Calculated properties

Calculations on (Mg, Ta)-codoped AlN in the rocksalt structure (4.17% and 2.08% of cation sites, respectively) (stress-free, one quasi-random Al45Mg2TaN48 cell) with r2SCAN+rVV10 yield an average Bader charge per Al atom of 2.54 e, an average Bader charge per Ta atom of 2.68 e, an average Bader charge per Mg atom of 1.71 e and an average Bader charge per N atom of -2.51 e.